First-principles data

Crystal, Case, Functional, Remark, "Change from the bulk in the spacing between cation layers 1 and 2 (counted from the surface, mean of both faces) [%]", "Change from the bulk in the spacing between cation layers 2 and 3 (counted from the surface, mean of both faces) [%]"
T-phase (P42/nmc) HfO2 (101) film with 5 layers of metal ions and vacuum on both sides, "indexed with a = 3.6 Å, b = 3.6 Å, c = 5.2 Å, (2×1) surface cell, unpassivated", r2SCAN+rVV10, this method missed its lab check, -1.9, -0.3